r2SCAN meta-GGA predicts that GaMnY [Pnma] has a B_0 of 73 GPa. r2SCAN+U gives CuGd₂O₄ [I4/mmm] a B_0 of 157 GPa. r2SCAN meta-GGA predicts that Ag₂Mo₃O₉ [P3̄m1] has a B_0 of 230 GPa. r2SCAN meta-GGA gives O₆RuTiY [Pna2₁] a B_0 of 192 GPa. r2SCAN meta-GGA predicts that O₂SbTl [C2/c] has a B_0 of 18 GPa. r2SCAN+U+rVV10 gives CoI₂O₂Sr₂ [I4/mmm] a B_0 of 37 GPa. r2SCAN+rVV10 gives AgCsSiTe₃ [C2/m] a B_0 of 12 GPa. r2SCAN meta-GGA predicts that ReGa2Ge [P42/mnm] has a B_0 of 134 GPa. r2SCAN meta-GGA gives AlF₆Y [R3̄] a B_0 of 11 GPa. r2SCAN meta-GGA predicts that Ca₄FN₂ [P4/mmm] has a B_0 of 74 GPa. r2SCAN meta-GGA gives Al₄Ge₂Mn₃ [C2] a B_0 of 86 GPa. r2SCAN meta-GGA gives C₃ReW₂ [P6₃/mmc] a B_0 of 412 GPa. r2SCAN meta-GGA gives NaCuGa2Te4 [I-42m] a B_0 of 40 GPa. r2SCAN meta-GGA gives AlBaLaO₆Si [F4̄3m] a B_0 of 209 GPa. DFT (PBEsol) gives Ra2Pt2Cu [Immm] a B_0 of 63 GPa. r2SCAN meta-GGA predicts that LaNiGe3 [I4mm] has a B_0 of 99 GPa.